Simulation summary

[LAK on r²SCAN geometries] InGaZnO4 (amorphous), O atom (bonded to 1 In, 1 Ga and 1 Zn; to 1 In, 2 Ga and 1 Zn without the defect; 3.74 Å from the defect) at interstitial H (charge -1; as a hydroxyl; nearest metals Zn at 2.4 Å, Ga at 2.5 Å, Ga at 2.7 Å, Zn at 2.9 Å and Zn at 2.9 Å) (remark: such values missed their lab check; a learned potential made the glass; it may ionize in a larger cell; metals trap two of the electrons, and in HSE06 such forms are almost never as stable as charge +1; the sign means little, as η is near 1): quadrupole coupling C_Q of ¹⁷O = -3.15 MHz